Simulation summary

At the r2SCAN level, ZnSiAsP (I212121) shows a density of 4.11 g/cm³ and an energy above competing phases of 8 meV/atom.
According to r²SCAN+rVV10, CaZn2Te3 (Cc) has a density of 4.72 g/cm³, an energy above competing phases of 165 meV/atom and a cohesive energy of 3.02 eV/atom.
At the r2SCAN level, MgVO3 (Cmcm) shows a density of 2.96 g/cm³, an energy above competing phases of -4 meV/atom and a cohesive energy of 5.79 eV/atom.
At the r²SCAN+rVV10 level, PbZrO4 (Cmmm) shows a density of 7.51 g/cm³, an energy above competing phases of 46 meV/atom and a cohesive energy of 5.78 eV/atom.
At the r2SCAN level, Cs3BAsP (Cc) shows a density of 3.70 g/cm³, an energy above competing phases of 0 meV/atom and a cohesive energy of 2.97 eV/atom.
At the r2SCAN level, Ca9Ge3O2 (P-3m1) shows a density of 3.15 g/cm³, an energy above competing phases of 59 meV/atom and a cohesive energy of 3.92 eV/atom.
At the r²SCAN+rVV10 level, SnAsS (P-1) shows a density of 4.59 g/cm³, an energy above competing phases of 146 meV/atom and a cohesive energy of 3.40 eV/atom.
According to r²SCAN+rVV10, Ba2InO4 (I4/mmm) has a density of 6.43 g/cm³, an energy above competing phases of 60 meV/atom, a cohesive energy of 5.00 eV/atom and a states at Fermi level of 0.34 per eV per atom.
According to r2SCAN, LiPd2In4 (P4/mmm) has a density of 8.32 g/cm³, an energy above competing phases of 8 meV/atom, a cohesive energy of 3.28 eV/atom and a states at Fermi level of 0.28 per eV per atom.
According to PBEsol, TmCo2Ge2 (I4/mmm) has a density of 9.61 g/cm³ and a states at Fermi level of 0.56 per eV per atom.
At the r²SCAN+rVV10 level, KCuHfS3 (Cmcm) shows a density of 5.01 g/cm³, an energy above competing phases of -91 meV/atom and a cohesive energy of 4.98 eV/atom.
According to r2SCAN, Si2BP (I-42d) has a density of 2.68 g/cm³, an energy above competing phases of 36 meV/atom and a cohesive energy of 4.93 eV/atom.
At the r²SCAN+rVV10 level, CdSc2O4 (Fd-3m) shows a density of 4.90 g/cm³, an energy above competing phases of 11 meV/atom and a cohesive energy of 6.18 eV/atom.
At the r2SCAN level, Yb9Sn3O2 (P-3m1) shows a density of 9.73 g/cm³, an energy above competing phases of 23 meV/atom, a cohesive energy of 3.81 eV/atom and a states at Fermi level of 0.27 per eV per atom.
At the r2SCAN level, CsCdAsO4 (P21/m) shows a density of 5.02 g/cm³, an energy above competing phases of 23 meV/atom and a cohesive energy of 3.90 eV/atom.
According to r2SCAN, Ag2BeSnS4 (I-42m) has a density of 4.63 g/cm³, an energy above competing phases of 36 meV/atom and a cohesive energy of 3.59 eV/atom.
According to r²SCAN+rVV10, Pt2ZnGa2 (P-3m1) has a density of 12.37 g/cm³, an energy above competing phases of 6 meV/atom, a cohesive energy of 4.62 eV/atom and a states at Fermi level of 0.27 per eV per atom.
According to r²SCAN+U, Ba3V4O13 (C2/c) has a density of 4.05 g/cm³ and an energy above competing phases of 2 meV/atom.
At the r²SCAN+rVV10 level, CuPt-ordered GaAs0.5P0.5 shows a density of 4.79 g/cm³, an energy above competing phases of 10 meV/atom and a cohesive energy of 3.64 eV/atom.
At the r²SCAN+rVV10 level, BaAs (P-62m) shows a density of 4.92 g/cm³, an energy above competing phases of 1 meV/atom and a cohesive energy of 3.94 eV/atom.
According to r²SCAN+rVV10, rhombohedral Al4C3 has a density of 2.99 g/cm³, an energy above competing phases of -225 meV/atom and a cohesive energy of 5.67 eV/atom. Experiment gives it a density of 2.99 g/cm³ (hexagonal).
At the r²SCAN+rVV10 level, beta-NaFeO2-type LiInSe2 shows a density of 4.47 g/cm³, an energy above competing phases of -55 meV/atom and a cohesive energy of 3.44 eV/atom. When LiInSe2 (Pna21) is measured, the density is 4.47 g/cm³ (orthorhombic).
At the r²SCAN+rVV10 level, Zn2SiO4 (I-42d) shows a density of 4.71 g/cm³, an energy above competing phases of -19 meV/atom and a cohesive energy of 5.08 eV/atom. In the lab, Zn2SiO4 (willemite, R-3) shows a density of 4.17 g/cm³ (X-ray density from cell).
At the r²SCAN+rVV10 level, CdAs2 (I4122) shows a density of 5.83 g/cm³, an energy above competing phases of -25 meV/atom and a cohesive energy of 2.62 eV/atom. In the lab, CdAs2 (I4122) shows a density of 5.64 g/cm³ (tetragonal).
According to r2SCAN, GdCuSi2 (Cmcm) has a density of 6.75 g/cm³, an energy above competing phases of 21 meV/atom, a cohesive energy of 4.93 eV/atom and a states at Fermi level of 0.23 per eV per atom.
According to r²SCAN+U, RaCaCu2O4 (P4/mmm) has a density of 6.89 g/cm³ and an energy above competing phases of 51 meV/atom.
At the r²SCAN+rVV10 level, BaInAs (Pnma) shows a density of 5.73 g/cm³, an energy above competing phases of -19 meV/atom, a cohesive energy of 3.66 eV/atom and a states at Fermi level of 0.08 per eV per atom.
At the r2SCAN level, TcIr3Al4 (Pmmm) shows a density of 12.04 g/cm³, an energy above competing phases of 15 meV/atom, a cohesive energy of 6.15 eV/atom and a states at Fermi level of 0.25 per eV per atom.
At the r²SCAN+rVV10 level, BaMgTe2 (Pnma) shows a density of 4.98 g/cm³, an energy above competing phases of 37 meV/atom and a cohesive energy of 3.80 eV/atom.
According to r²SCAN+rVV10, Sc3Hf2Sb3 (P63/mcm) has a density of 8.02 g/cm³, a cohesive energy of 5.14 eV/atom and a states at Fermi level of 0.48 per eV per atom.
At the r2SCAN level, ErVO4 (I41/a) shows a density of 6.80 g/cm³ and an energy above competing phases of 23 meV/atom.
At the r2SCAN level, hP12-WB2 (P63/mmc) shows a density of 12.45 g/cm³, an energy above competing phases of 34 meV/atom, a cohesive energy of 7.12 eV/atom and a states at Fermi level of 0.25 per eV per atom. As measured, WB2 (hexagonal) has a density of 12.75 g/cm³.